Q: What does DFT-HSE06 give for In2Ga2NAs3 (Cm)?
A: The ΔE_mix vs. Cm Ga4NAs3 and Cm In4NAs3 is -18.76 meV atom⁻¹.

Task: estimate the DFT-PBEsol result for In3GaNAs3 (Cm) (remark: doubtful: the cell and its end members may not have kept one structure).
Answer: ΔE_mix vs. Cm Ga4NAs3 and Cm In4NAs3 71.71 meV atom⁻¹